DFT results

According to DFT-r2SCAN, Ba3Te4O11 [P-1] has a theoretical band gap of 3.68 eV.

According to r2SCAN+rVV10, tetragonal Ta$_9$O$_{21}$(PO$_4$) [I$\bar{4}$] has a theoretical band gap of 3.32 eV.

According to DFT-HSE06, monoclinic Cu$_2$HgSiSe$_3$S [Cm] has a theoretical band gap of 1.14 eV.

According to r2SCANh, tetragonal Mg$_4$VO$_5$ [I4/m] has a theoretical band gap of 3.15 eV.

At the DFT-HSE06 level, orthorhombic Sr$_{16}$TaNb$_7$O$_{24}$N$_8$ [Amm2] shows a theoretical band gap of 1.51 eV.

At the DFT-HSE06 level, orthorhombic Ca$_3$Mo$_2$O$_7$ [Cmc2$_1$] shows a theoretical band gap of 1.55 eV.

At the HSE06 with spin-orbit coupling level, hexagonal TlMo$_3$S$_3$ [P6$_3$/m] shows a theoretical band gap of 0.00 eV.

At the r2SCAN+rVV10 level, tetragonal Ba$_6$Hf$_5$S$_{16}$ [I4/mmm] shows a theoretical band gap of 0.85 eV.